DFT results

PtCu6 [R-3], on the lattice of NiCu6 by EAM (force field) => elastic constant C44 48.14 GPa, Poisson's ratio (Hill average) 0.325, longitudinal speed of sound in a polycrystal 4.291 km/s, transverse speed of sound in a polycrystal 2.186 km/s, elastic Debye temperature 321.2 K
ZnCd3STe3 [P3m1] by PET-OMat-S (machine-learned potential) => elastic constant C44 13.06 GPa, Poisson's ratio (Hill average) 0.426